{"compound": "ordered Hf0.5Zr0.5O2", "space_group": "No. 7", "system": "magnesium–silicon defect pair (Mg_Hf–Si_Hf), polar orthorhombic phase, Hf and Zr in alternate (001) planes, charge -1, spin 1/2, about C1 symmetry, nucleus: O with 1 Hf at 2.04 Å, 1 Zr at 2.15 Å and 1 O at 2.34 Å, with the most spin", "method": "r2SCAN on HSE06 geometries", "remark": "this charge is never the stable one", "¹⁷O nuclear quadrupole coupling e²Qq/h [MHz]": -11.2, "site spin magnetisation (Voronoi-cell integration) [electrons]": 0.689}
{"compound": "monoclinic zirconium oxide", "space_group": "No. 14", "system": "germanium–niobium defect pair (Ge_Zr–Nb_Zr), charge -2, spin 1/2, about C1 symmetry, nucleus: O with 3 Zr at 2.12 to 2.31 Å, 1 Nb at 2.18 Å and 1 O at 2.42 Å, 2.18 Å from the atom with the most spin", "method": "r2SCAN on HSE06 geometries", "¹⁷O nuclear quadrupole coupling e²Qq/h [MHz]": -1.38, "site spin magnetisation (Voronoi-cell integration) [electrons]": 0.033}